Computed values

At the PBEsol level, Ga5P2As3 (space group R3m) shows a ΔHf of -0.34 eV/atom.
According to r2SCAN, Ge2SiC (space group P3m1) (remark: doubtful: it includes the strain energy of another functional's geometry) has a ΔHf of 0.45 eV/atom.
At the LDA level, Y2GeI2 (space group R-3m) (remark: doubtful: it includes the strain energy of another functional's geometry) shows a ΔHf of -1.49 eV/atom.
At the PBE level, a sheet of Hf4Se5S3 shows a ΔHf of -1.44 eV/atom.
According to r2SCAN, Mg2ZnO3 (space group Immm) has a ΔHf of -2.50 eV/atom.
At the LDA level, TiSn2S6 (space group C2/m) (remark: doubtful: it includes the strain energy of another functional's geometry) shows a ΔHf of -0.76 eV/atom.
According to PBEsol, Mo2Re (space group Fmmm) has a ΔHf of 0.07 eV/atom.
At the PBEsol level, titanium monosilicide (space group Cmmm) shows a ΔHf of -0.62 eV/atom. In the lab, TiSi (Pnma) shows a formation enthalpy of -39.2 kcal/mol (298 K).
At the PET-OMat-S (machine-learned potential) level, a 2D sheet of Hf2TaS2Se4 (space group Cm) (layer count 1) (remark: doubtful: it includes the strain energy of another functional's geometry) shows a ΔHf of -1.22 eV/atom.
At the PBEsol level, cobalt metastannate (space group R32) shows a ΔHf of -1.25 eV/atom.
According to MACE-MPA-0+D3(BJ) (machine-learned potential), Ti4Co4Sb3As (space group P-43m) has a ΔHf of -0.72 eV/atom.
At the LDA+SOC level, a 2D sheet of SnSSe (space group P3m1) (layer count 1) (remark: doubtful: it includes the strain energy of another functional's geometry) shows a ΔHf of -0.37 eV/atom.
According to SevenNet-0 (machine-learned potential), scandium aluminate (space group C2/m) has a ΔHf of -3.31 eV/atom.
At the LDA level, Cs3RbAu4 (space group Im-3m) shows a ΔHf of -0.17 eV/atom.
At the PBE level, VWSi (space group P-62m) (remark: doubtful: it includes the strain energy of another functional's geometry) shows a ΔHf of -0.26 eV/atom.
According to PBEsol, Hf5ZrN6 (space group C2/m) has a ΔHf of -1.98 eV/atom.
At the AM05 level, Pb3S2Se (space group C2/m) (remark: doubtful: it includes the strain energy of another functional's geometry) shows a ΔHf of -0.51 eV/atom.
At the PBE level, tantalum mononitride (space group P-62m) shows a ΔHf of -1.19 eV/atom. Experimentally, TaN (hexagonal) has a formation enthalpy of -251 kJ/mol (298 K).
At the PBEsol level, Si3GeO8 (space group C2) (remark: doubtful: it includes the strain energy of another functional's geometry) shows a ΔHf of -2.58 eV/atom.
At the PW91 level, Ta4NbVC4 (space group C2/m) (remark: doubtful: it includes the strain energy of another functional's geometry) shows a ΔHf of -0.62 eV/atom.
According to r2SCAN+rVV10, Ti4C2Te3Se (space group Amm2) (remark: doubtful: it includes the strain energy of another functional's geometry) has a ΔHf of -0.65 eV/atom.
At the MACE-MPA-0 (machine-learned potential) level, LuTiB4 (space group Immm) shows a ΔHf of -0.80 eV/atom.
At the LDA level, ScGe2SbSe5 (space group P3m1) (remark: doubtful: it includes the strain energy of another functional's geometry) shows a ΔHf of -0.63 eV/atom.
According to LDA, WMoSTe3 (space group Imm2) (remark: doubtful: it includes the strain energy of another functional's geometry) has a ΔHf of -0.32 eV/atom.